Simulation summary

At the MS0 level, In₅Ti₄Sc (P4/mmm, tetragonal) shows an average DOS within approximately ±0.2 eV of the Fermi level of 0.629 states/eV per atom, a spin polarisation in the vicinity of the Fermi level of 7.00 % and a maximum atom-resolved spin moment of 0.474 μ_B.
At the PBEsol+SOC level, NiReBa₂O₆ (Fm3̄m, cubic) shows an average DOS within approximately ±0.2 eV of the Fermi level of 0.654 states/eV per atom, a maximum atom-resolved spin moment of 1.390 μ_B and a largest absolute orbital contribution to an atom's magnetic moment of 0.107 μ_B. Experiment gives NiReBa2O6 (six-layer hexagonal, P3m1) an ordered moment of 1.6 μB (for Ni, along c, neutron powder diffraction).
According to GGA-PBEsol, NaCl-type GaTe has an average DOS within approximately ±0.2 eV of the Fermi level of 0.388 states/eV per atom and a Fermi-surface average of v_F of 11.72 10⁵ m/s.
According to r²SCAN, CuCo₇N₂ (P4/mmm, tetragonal) has an average DOS within approximately ±0.2 eV of the Fermi level of 0.659 states/eV per atom, a spin polarisation in the vicinity of the Fermi level of -66.88 % and a maximum atom-resolved spin moment of 2.090 μ_B.
According to LAK, Ge₃SSe₂Te₃ (P3m1, trigonal) has an average DOS within approximately ±0.2 eV of the Fermi level of 0.528 states/eV per atom.
According to r²SCAN, IrCo₃Ti₂ (R3̄m, rhombohedral) has an average DOS within approximately ±0.2 eV of the Fermi level of 1.324 states/eV per atom.
At the optB86b-vdW level, AuMgCa₂N (P4/mmm, tetragonal) (in the Ca₂MgZnN lattice) shows an average DOS within approximately ±0.2 eV of the Fermi level of 0.554 states/eV per atom.
According to mBEEF, Hf2GaN (R-3m) has an average DOS within approximately ±0.2 eV of the Fermi level of 0.343 states/eV per atom and a Fermi-surface average of v_F of 5.495 10⁵ m/s.
According to HSE, Pd₆CoFe (P4/mmm, tetragonal) (2.5 GPa) has an average DOS within approximately ±0.2 eV of the Fermi level of 0.472 states/eV per atom, a spin polarisation in the vicinity of the Fermi level of -57.99 % and a maximum atom-resolved spin moment of 3.762 μ_B.
At the DFT-LDA level, WNbCN (P3m1, trigonal) (3 GPa) shows an average DOS within approximately ±0.2 eV of the Fermi level of 0.452 states/eV per atom.
At the WC level, cubic perovskite MoBaO₃ shows an average DOS within approximately ±0.2 eV of the Fermi level of 0.376 states/eV per atom, an isotropic shear modulus μ (Hill approximation) of 101.4 GPa, a modulus of elasticity (Hill average) of 259.8 GPa, an elastic tensor component C11 of 360.1 GPa, an elastic tensor component C12 of 116.5 GPa and an elastic tensor component C44 of 89.72 GPa. When it is measured, the shear modulus is 94 GPa (cubic perovskite).
At the BLYP level, V₂WC (Cmcm, orthorhombic) (+1% uniaxial strain parallel to [100]) shows an average DOS within approximately ±0.2 eV of the Fermi level of 0.498 states/eV per atom.
At the HSE level, Ir₆CrTi (P6̄m2, hexagonal) shows an average DOS within approximately ±0.2 eV of the Fermi level of 0.399 states/eV per atom, an isotropic shear modulus μ (Hill approximation) of 201.7 GPa, a modulus of elasticity (Hill average) of 509.3 GPa, an elastic tensor component C11 of 648.7 GPa, an elastic tensor component C12 of 206.2 GPa and an elastic tensor component C13 of 203.9 GPa.
At the HISS+SOC level, CoAgBi6 (R-3) (on the lattice of CoAgSn6) shows an average DOS within approximately ±0.2 eV of the Fermi level of 0.470 states/eV per atom.
According to r²SCAN, beta1-Cu3Al (Fm-3m) (+1.5% biaxial strain in the (110) plane) has an average DOS within approximately ±0.2 eV of the Fermi level of 0.257 states/eV per atom, a Fermi-surface average of v_F of 12.21 10⁵ m/s, an E(ε) − E(0) of 4.783 meV/atom and a mean biaxial stress (tension positive) of 4.362 GPa.
According to DFT-LDA, Zn₂Ru₄HfGe (P4/mmm, tetragonal) has an average DOS within approximately ±0.2 eV of the Fermi level of 0.990 states/eV per atom.